DFT results

Task: estimate the HSE06 result for a pair made of a N dopant on an O site and a Ta dopant on a Hf site in monoclinic HfO2 (charge +1, spin 1/2, on the O site with 3 Hf at a mean 2.08 Å, about C1 symmetry, nucleus: Hf with 6 O at 2.05 to 2.24 Å and 1 N at 2.16 Å, 2.16 Å from the atom with the most spin) (remark: hardly checked against measurements for such a metal; this charge is never the stable one; the isotropic part lacks core polarization).
Answer: smallest-magnitude principal value of the ¹⁷⁷Hf hyperfine tensor -16.9 MHz, ¹⁷⁷Hf principal hyperfine coupling constant (middle by magnitude) -19.9 MHz and ¹⁷⁷Hf HFC principal value Aii (greatest in magnitude) -21.4 MHz